DFT results

- trigonal Pd2Al3 (space group P-3m1), aluminum self-interstitial (Al_{i}): LAK + defect scattering theory (remark: not checked against measurements) isotropic average of the dilute-limit defect resistivity per at.% 5.05 μΩ cm per at.%